Simulation summary

1. Ho3NiAl3Si2 (P-62m): DFT-PBE (remark: 4f moments left out) net moment 0.00 μB per atom
2. alpha-lead tin fluoride: DFT (r2SCAN) net moment 0.00 μB per atom
3. IrBiSe2S (#62): r2SCAN+rVV10 net moment 0.00 μB per atom
4. MnHPO4 (#9), double counting: following, kelvin: 600: PBEsol+DMFT at 600 K magnetic ions' share of the states at the poorer edge of the gap by DMFT, taken as 0 if there is no gap or a wide band sets it 0.0 %, mean lasting moment of the Mn atoms by DMFT 4.9 μB
5. RuFeLaSi2 (#119): DFT (r2SCAN) bulk modulus 114 GPa
6. CaNaK3As2 (#115): DFT (r2SCAN) net moment 0.00 μB per atom
7. HgSi2H6 (#14): r2SCAN+D4 energy of formation 0.06 eV per atom
8. ScLaTeSe2 (#62): DFT (r2SCAN) density 5.49 g/cm³, energy above competing phases 32 meV/atom, cohesive energy 5.04 eV/atom